Computed values

formula	space group	system	method	remark	surface energy [J/m2]
IrCo8	I4/mmm	(001) surface, 3.5 Å film	hybrid DFT (HSE06)	doubtful: it includes the strain energy of another functional's geometry	1.99
PdMg₃(112̄0)	P6₃/mmc, #194	6.9 Å thick film	DFT (r2SCAN)	-	0.93